Simulation summary

Crystal, Symmetry, System, Method, Result, measured
β-indium(II) selenide, P63/mmc, -, rev-vdW-DF2, mass per unit volume 5.36 g/cm^3; decomposition energy (negative if stable) -18 meV atom⁻¹, density = 5.55 g/cm³ (hexagonal)
monoclinic NaSi10As4, C2/m, -, r2SCAN, mass per unit volume 2.95 g/cm^3; atomisation energy per atom 4.00 eV atom⁻¹; Fermi-level density of states 0.248 per eV per atom, -
tetragonal Ni5Zn2SiB2, P4/mbm, -, r2SCAN, mass per unit volume 7.76 g/cm^3; decomposition energy (negative if stable) 64 meV atom⁻¹; atomisation energy per atom 4.61 eV atom⁻¹; Fermi-level density of states 0.40 per eV per atom, -
cubic lanthanum cerate, Fd-3m, -, r2SCAN+rVV10, mass per unit volume 6.42 g/cm^3; atomisation energy per atom 7.10 eV atom⁻¹, -
tetragonal Ru2GaAlGe, I4mm, -, r2SCAN, mass per unit volume 8.96 g/cm^3; decomposition energy (negative if stable) 32 meV atom⁻¹; atomisation energy per atom 5.06 eV atom⁻¹; Fermi-level density of states 0.10 per eV per atom, -
tetragonal KIr4GaAl2Ge, P4/nmm, -, r2SCAN, mass per unit volume 10.68 g/cm^3; decomposition energy (negative if stable) 42 meV atom⁻¹; atomisation energy per atom 5.45 eV atom⁻¹; Fermi-level density of states 0.23 per eV per atom, -
monoclinic Cu12Zn6ZrGe5Se24, C2, -, HSE06, mass per unit volume 5.43 g/cm^3; decomposition energy (negative if stable) 26 meV atom⁻¹, -
hexagonal Sm2Tc3Ga, P63/mmc, -, PBEsol, mass per unit volume 10.04 g/cm^3; Fermi-level density of states 0.69 per eV per atom, -
orthorhombic magnesium selenide, Cmmm, -, r2SCAN, mass per unit volume 3.92 g/cm^3; decomposition energy (negative if stable) 57 meV atom⁻¹, MgSe (phase not stated): density = 4.21 g/cm³
CsSc16Hf12B6S24, P-6m2, -, r2SCAN+rVV10, mass per unit volume 6.37 g/cm^3; decomposition energy (negative if stable) 48 meV atom⁻¹; atomisation energy per atom 6.20 eV atom⁻¹; Fermi-level density of states 0.28 per eV per atom, -
tetragonal CaMg4Se4S, I4/m, -, r2SCAN+rVV10, mass per unit volume 3.86 g/cm^3; decomposition energy (negative if stable) 30 meV atom⁻¹; atomisation energy per atom 4.00 eV atom⁻¹, -
monoclinic Ag2HgSnTe2S2, C2, -, r2SCAN+rVV10, mass per unit volume 6.29 g/cm^3; decomposition energy (negative if stable) 59 meV atom⁻¹; atomisation energy per atom 2.92 eV atom⁻¹, -
trigonal CuRhTe2, P-3m1, spin polarization neglected, r2SCAN+D4, mass per unit volume 8.35 g/cm^3; Fermi-level density of states 0.464 per eV per atom, -
monoclinic Na7Mg8CdOF23, Pm, -, r2SCAN+rVV10, mass per unit volume 3.48 g/cm^3; decomposition energy (negative if stable) 30 meV atom⁻¹; atomisation energy per atom 4.61 eV atom⁻¹, -
rhombohedral neodymium sesquioxide, R-3c, spin polarization neglected, r2SCAN, mass per unit volume 6.69 g/cm^3, Nd2O3 (P-3m1): density = 7.24 g/cm³
tetragonal VW4, I4/mmm, -, r2SCAN, mass per unit volume 17.02 g/cm^3; decomposition energy (negative if stable) 11 meV atom⁻¹; atomisation energy per atom 7.38 eV atom⁻¹; Fermi-level density of states 0.36 per eV per atom, -